[HSE06] Mg₇H₁₂F₂ (space group C2/m, No. 12): electronic permittivity = 3.20, lowest optical vibration at Γ = 79 cm⁻¹, highest vibration at Γ, with the longitudinal shift = 1502 cm⁻¹
[HSE06] sodium β-alumina (NaAl₁₁O₁₇): electronic permittivity = 2.64, lowest optical vibration at Γ = -13 cm⁻¹, highest vibration at Γ, with the longitudinal shift = 1136 cm⁻¹